| Compound | Symmetry | Case | Theory | Remark | Result |
|---|---|---|---|---|---|
| BiLu2O2 | I4/mmm, #139 | - | HSE06 | - | density of states within about 0.2 eV of the Fermi energy 0.096 states/eV per atom |
| Li2KSb | - | (010)-cut slab, film thickness ~14 Å, plane indexed on the ordered lattice | WC | - | ionisation energy 3.0 eV |
| V2MnPd8 | - | (100) film, about 13 Å thick (on the ordered crystal's own axes), with Au for the outermost Pd | PBEsol | doubtful | work function 4.2 eV |
| NbHf4C5 | I4/m, #87 | (100) surface plane, t_film = 14.5 Å | r2SCAN | - | work function 3.6 eV |
| Y2CF2 | P-3m1, #164 | (11-20) surface plane, t_film = 9.1 Å | r2SCAN+D3(BJ) | - | conduction band minimum below the vacuum level 1.8 eV |
| ZrI2Cl | Amm2 | neutral I vacancy (site 3 of 3), 32-atom cell | LDA | - | theoretical electronic gap between occupied and empty levels 0.000 eV |
| Zn3Mg2S4Se | I-4m2, #119 | - | r2SCAN+D3(BJ) | - | theoretical band gap 2.9 eV |
| InZn2Au2 | I4/mmm, #139 | Pb substituting for In (PbIn), 1 of 5 replaced | PBEsol | - | density of states within about 0.4 eV of the Fermi energy 0.299 states/eV per atom |
| NiIrTiSc | F-43m, #216 | (110) surface plane, t_film = 10.9 Å | HSE06 | - | work function 3.8 eV |
| Ag2AuSr | R3m, #160 | (11-20) surface plane, t_film = 4.7 Å | r2SCAN | doubtful | work function 3.9 eV |
| Rh3Mn2Ge | Cmmm, #65 | - | PBEsol | - | a 4.244 Å; lattice parameter b 12.78 Å; c lattice constant 5.988 Å; density 10.05 g/cc; mean NN distance 2.565 Å; shortest nearest-neighbor distance 2.526 Å |
| GaIn4Te5 | Immm, #71 | (100) surface plane, t_film = 8.6 Å | HISS | - | theoretical band gap 0.0 eV |
| V2CoNiSi2 | R-3m | - | r2SCAN | - | total magnetic moment per atom 0.4 μB/atom |
| Cu2ZnSnSe4 | I-42m | Mn substituting for Cu, 1 in 8 | LDA | doubtful: the moment doesn't fit the electron count, so bands are partly filled on this k-mesh | net spin magnetic moment per cell 4.519 μ_B; maximum spin magnetic moment on a single atom 4.299 μ_B |
| Pt2Nb3Ti4 | P-3m1, #164 | (10-10) surface plane, t_film = 7.7 Å | LDA | doubtful: it includes the strain energy of another functional's geometry | E_surf 2.7 J m-2 |
| Pd5ScSi | P4/mmm, #123 | neutral interstitial Sc (Sc_i), 28-atom supercell, elemental reference states | r2SCAN | - | ΔEf -0.6 eV |